Calculations on tetragonal CaMg2NiSr (P4/mmm) with DFT-r2SCAN yield a net magnetization of 0.11 μB per atom. With DFT-r2SCAN, we obtain for Sc4AsPSe2 (P2/m) a spectral width of the indefinite-permittivity range of 0.00 eV and a ⟨ε2^inter⟩ (800–2500 nm) of 4.2. With r2SCAN shifted to the HSE06 gap, we obtain for trigonal tripotassium sodium diselenate a n(E ⊥ c) at 589 nm of 1.61 and a real part of the refractive index for E ∥ c at 589 nm of 1.63. Calculations on monoclinic AgBr6Zr (C2/m) with r2SCAN+rVV10 shifted to the HSE06 gap yield a refractive index in the long-wavelength limit of 2.75, an electronic part of the relative permittivity (εel) of 7.58, a real refractive index (589 nm) of 2.24, a long-wavelength Δn of 1.079, a birefringence at 589 nm of 0.071 and an absorption threshold for vertical transitions at α = 1 μm⁻¹ of 1.01 eV. Calculations on K4BaP2S8 (Ibam) with r2SCAN+rVV10 shifted to the HSE06 gap yield a refractive index in the long-wavelength limit of 2.01, an electronic part of the relative permittivity (εel) of 4.04, a real refractive index (589 nm) of 2.07, a long-wavelength Δn of 0.040, a birefringence at 589 nm of 0.052 and an Abbe number of 22. With DFT-r2SCAN, we obtain for Li4Pu3HfS8 (R-3m) a μ_Pu of 4.85 Bohr magnetons and a μ_Hf of 0.12 Bohr magnetons. With DFT-r2SCAN, we obtain for Ba5PdAu4 (P4/mmm) a Ba-5d N(EF) per eV per Ba atom of 0.96, a Pd-4d N(EF) per eV per Pd atom of 0.11 and an Au-5d N(EF) per eV per Au atom of 0.051. With r2SCAN+rVV10, we obtain for rhombohedral BiSe3Si (R-3) an average net Bader charge per Bi atom of 1.11 e, an average net Bader charge per Si atom of 1.64 e and an average net Bader charge per Se atom of -0.92 e. Calculations on orthorhombic CuGd2KSe4 (Cmcm) with r2SCAN+rVV10 yield an electric field gradient Vzz at K of 0.66 ×10²¹ V/m², a potassium electric field gradient (EFG) asymmetry parameter of 0.04, a modulus of the potassium nuclear quadrupole coupling e²Qq/h of 0.957 MHz, a highest K NQR frequency of 0.479 MHz, an electric field gradient Vzz at Gd of 1.40 ×10²¹ V/m² and a gadolinium electric field gradient (EFG) asymmetry parameter of 0.19. With DFT-r2SCAN, we obtain for monoclinic AlB2Ni8 (C2/m) an average Bader volume per Ni atom of 11.2 Å³, an average Bader volume per Al atom of 5.5 Å³ and an average Bader volume per B atom of 7.1 Å³. Calculations on tetragonal GaInSc2 (P4/mmm) with DFT-r2SCAN yield a L* of 76, a redness (a*) of -1, a CIE b* of -1 and a C* of 1. With DFT-r2SCAN, we obtain for orthorhombic C2FeHo (Amm2) a 44 component of the elastic stiffness tensor in Voigt notation of 126 GPa, a 55 component of the elastic stiffness tensor in Voigt notation of 78.3 GPa and a 66 component of the elastic stiffness tensor in Voigt notation of 88.3 GPa. Calculations on rhombohedral TaV8Zr3 (R3m) with DFT-r2SCAN yield a density of 7.26 g/cc. With DFT-r2SCAN, we obtain for NiCu2Al6 (Immm) a L* of 65, a redness (a*) of 36, a CIE b* of -16 and a C* of 40. With r2SCAN+rVV10, we obtain for BaSrAgSb (F-43m) a 11 component of the elastic stiffness tensor in Voigt notation of 69.1 GPa, a 12 component of the elastic stiffness tensor in Voigt notation of 18.6 GPa and a 44 component of the elastic stiffness tensor in Voigt notation of 19.3 GPa. Calculations on tetragonal Cs5CuO2Se (P4/mmm) with r2SCAN+rVV10 yield an electric field gradient Vzz at Cu of -10.9 ×10²¹ V/m², a copper electric field gradient (EFG) asymmetry parameter of 0.00, a modulus of the copper nuclear quadrupole coupling e²Qq/h of 57.8 MHz, a highest Cu NQR frequency of 28.9 MHz, an electric field gradient Vzz at O of 5.77 ×10²¹ V/m² and an oxygen electric field gradient (EFG) asymmetry parameter of 0.00. Calculations on tetragonal Au3Ca2Sr (P4/mmm) with DFT-r2SCAN yield a mean atomic volume of 24.8 Å^3/atom. With DFT-r2SCAN, we obtain for rhombohedral Au4LaMg2Zn (R-3m) a shear modulus of 24.2 GPa, a modulus of elasticity of 66.5 GPa, a transverse contraction ratio of 0.37, a density of 10.7 g/cc, a K of 86.1 GPa and an elastic anisotropy index Aᵁ of 1.5. With r2SCAN+U, we obtain for tetragonal Nd4Ni3O8 (I4/mmm) (remark: 4f levels left out; 4f moments left out) a pressure derivative of the band gap of 5.6 meV/GPa, a calculated change in band gap per unit volumetric strain of -0.83 eV, a calculated hydrostatic deformation potential of the lowest direct gap (dE/d ln V) of -1.31 eV, a d ln μ/d ln V of the magnetic moment μ of 0.20 and a K of 149 GPa. With DFT-r2SCAN, we obtain for orthorhombic B2HfNb (Amm2) a dNN(B–B) of 1.87 Å, a shortest Nb–B bond length of 2.42 Å and a shortest Hf–B bond length of 2.48 Å. Calculations on RbNaLiBr3 (C2/m) with r2SCAN+rVV10 shifted to the HSE06 gap yield an absorption threshold for vertical transitions at α = 1 μm⁻¹ of 5.41 eV, a calculated offset of the absorption onset above the band gap of 0.05 eV, an absorption threshold for vertical transitions at α = 10 μm⁻¹ of 6.37 eV, a direct-transition absorption coefficient α(589 nm) of 0.00 per μm and an ideal solar conversion efficiency of a 0.5 micron thick PV cell without phonon-assisted absorption of 0.0 %. Calculations on cubic CrNiTi2 (Fm-3m) with DFT-r2SCAN yield a μ_Ti of 0.06 Bohr magnetons, a μ_Cr of -0.17 Bohr magnetons and a μ_Ni of 0.23 Bohr magnetons. Calculations on orthorhombic GdCmS3 (Pnma) with DFT-r2SCAN yield a number of electrons in occupied 5d states per Gd atom of 1.8, a number of electrons in occupied 4f states per Gd atom of 7.1, a DOS-weighted average of E − E_VBM over occupied Gd 4f states of -4.27 eV, a per-atom curium 6d orbital population (occupied states) of 1.9, a per-atom curium 5f orbital population (occupied states) of 7.1 and a mean energy of filled Cm 5f states referenced to the top of the valence band of -2.66 eV. With r2SCAN+U, we obtain for monoclinic CoCuF6Mg (C2/c) a net magnetization of 0.22 μB per atom.